crystal  symmetry  case  theory  result
tetragonal CsPb  #142  interstitial hydrogen (H$_{\mathrm{i}}$)  the study of a defect (r²SCAN+rVV10, against HSE06's band edges)  defect's formation energy in mid-gap, under the growth that favours it 1.13 eV
Li2Cu2SiTe3Se  Cm  interstitial H  the study of a defect (r²SCAN, against HSE06's band edges)  defect's formation energy in mid-gap, under the growth that favours it 1.29 eV
wurtzite BeS  #186  beryllium-site lithium (LiBe)  the study of a defect (r²SCAN+rVV10, against HSE06's band edges, with one trapped carrier's self-interaction removed)  defect's formation energy in mid-gap, under the growth that favours it -0.13 eV
tetragonal BaCN$_{2}$  -  carbon-site boron (BC)  the study of a defect (r²SCAN, against HSE06's band edges, with one trapped carrier's self-interaction removed)  defect's formation energy in mid-gap, under the growth that favours it 1.37 eV
orthorhombic Hg$_{2}$S$_{3}$Zn  #36  interstitial hydrogen (H$_{\mathrm{i}}$)  the study of a defect (r²SCAN, against HSE06's band edges)  defect's formation energy in mid-gap, under the growth that favours it 0.77 eV
orthorhombic Al$_{2}$InP$_{3}$  #36  aluminum-site vanadium  the study of a defect (r²SCAN, against HSE06's band edges)  defect's formation energy in mid-gap, under the growth that favours it 1.48 eV
Mo3TeS5  Cmc21  interstitial H  the study of a defect (r²SCAN+rVV10, against HSE06's band edges)  defect's formation energy in mid-gap, under the growth that favours it 1.76 eV
orthorhombic Al$_{3}$BBeMgO$_{8}$  #31  interstitial sodium (Na$_{\mathrm{i}}$)  the study of a defect (r²SCAN, against HSE06's band edges)  defect's formation energy in mid-gap, under the growth that favours it 2.86 eV; mid-gap cost of interstitial Na from its element 1.90 eV